Calculated properties

Calculations on perovskite BaZrO3 with 1 Ge for Zr in 8 formula units (stress-free, space group Pm-3m, pseudocubic axes a ≤ b ≤ c) with PBEsol on r2SCAN+rVV10 geometries (remark: this method missed its lab check; its symmetry isn't settled) yield a high-frequency dielectric constant along a of 4.94, a high-frequency relative permittivity ε∞ in the b direction of 4.94 and a high-frequency dielectric constant along c of 4.94.

Calculations on gold replacing aluminum in wurtzite aluminium nitride (charge 0, spin 1, about C1 symmetry, nucleus: N with 3 Al at 1.86 to 1.89 Å and 1 Au at 2.18 Å, 2.18 Å from the atom with the most spin) with r2SCAN on HSE06 geometries (remark: in a test radical the isotropic part was over 25% off the all-electron value) yield a ¹⁴N Fermi contact hyperfine constant of 16.6 MHz and a ¹⁴N dipolar HFCC A_dip (A∥ = A_iso + 2A_dip) of 9.46 MHz.

Calculations on the gas-phase dissociative ionization e⁻ + SePh2 → SePh + Ph⁺ + 2 e⁻ with r2SCAN-D4//ωB97X-D3(BJ) (remark: not checked against measurements) yield a thermochemical reaction threshold ΔE(0 K) of 11.09 eV.

Calculations on the reaction Ta-O + H2S → Ta-SH + H-O of one molecule with one Ta-O bond in amorphous-phase Ta₂O₅ (one typical bond, r = 1.9 Å, θ(Ta–O–Ta) = 141°, nearest neighbors of attacked Ta: 6 O, of leaving O: 2 Ta) with r2SCAN on r2SCAN+rVV10 geometries (remark: not checked against measurements; a learned potential made the glass; other bonds change too; the search is unsure in glasses with a metal) yield a ΔE(free molecule + empty glass → pre-reaction complex) of 2.12 eV.

Calculations on an O atom (bonded to 3 In and 1 Zn at 1.91 to 2.23 Å) in amorphous In-Zn oxide (In:Zn = 5:1) (defect-free, quenched sample 6) with r2SCAN meta-GGA (remark: such values missed their lab check; a learned potential made the glass; the sign means little, as η is near 1) yield a C_Q (e²qQ/h) of ¹⁷O of 0.72 MHz and a ηQ of 0.90.

With DD-PBE0 on HSE06 geometries, we obtain for a silver–sodium defect pair (Ag_Zn–Na_Zn) in wurtzite zinc monoxide (charge -1, spin 1/2, about Cs symmetry, nucleus: Na with 4 O at 2.17 to 2.25 Å, part of the defect, 2.96 Å from the atom with the most spin) (remark: sensitive to the k-mesh; the isotropic part lacks core polarization) a ²³Na isotropic hyperfine coupling constant of -3.78 MHz and a b(²³Na) [A∥ = a + 2b] of -0.56 MHz.

Calculations on the removal of one surface atom as GeCl2(g) on H-terminated Ge(100)-(2×1), one H per dimer atom, after substituting Cl for 3.1 H per nm² (cell area 1.28 nm²) with rev-vdW-DF2//r2SCAN+rVV10 (remark: not checked against measurements; an upper bound) yield a lowest-energy removal cost among the sites examined, any ligands taken off the surface of 3.25 eV.

With HSE06-D3(BJ)//r2SCAN+rVV10, we obtain for the etch step (*Ge)SiCl3 + *Si-Cl → *Ge-*Si + SiCl4(g), where the two that stay were already bonded before the step (SiCl4 leaving, with a neighbour's Cl; once the site has reacted with 2 Cl2; Ge in place of two of the site's Si neighbours) on Cl-terminated Si(100)-(2×1), one Cl per dimer atom (cell area 1.18 nm²) (remark: r2SCAN+rVV10 missed its lab check on barriers; includes the strain of a crowded layer) a kinetic barrier of 0.46 eV, a reverse activation barrier relative to the adsorbed products of 1.15 eV and an effective activation energy Ea,eff (largest uphill climb from any state to a later one, desorption included) of 0.46 eV.

Calculations on Mn at the (21-31) twin boundary in hcp Ru (1 solute atom per 0.93 nm²) with RPBE (remark: the same calculation in r2SCAN missed its lab check) yield a solute segregation energy to the lowest-energy site from a substitutional site in bulk Ru (negative if bound) of -0.33 eV.

Calculations on Cl at the Σ11 (113)[1-10] symmetric tilt grain boundary in fcc Au (one solute atom per 0.71 nm²) with RPBE (remark: the same calculation in r2SCAN missed its lab check) yield a solute segregation energy to the lowest-energy site from a substitutional site in bulk Au (negative if bound) of -0.34 eV.

Calculations on Si₂Cl₆* → 2 SiCl₃* at the Si-terminated Mo₃Si(110) surface covered beforehand by 3.0 PF₃ per square nanometre (A = 1.35 nm²) with rev-vdW-DF2 (remark: this method missed its lab check on clean surfaces' barriers; the layer rearranges into a higher form than its reference, and a lower one may exist; any barrier to entering the layer is left out; only an estimate, as no saddle converged) yield a TS energy vs. gas-phase reactant of 0.02 eV.

Calculations on copper replacing niobium in niobium disilicide (NbSi₂) in P6₂22 with optB86b-vdW on r2SCAN geometries (remark: not checked against measurements) yield a heat of solution of copper (references: bulk Cu and bulk Nb) of 3.25 eV.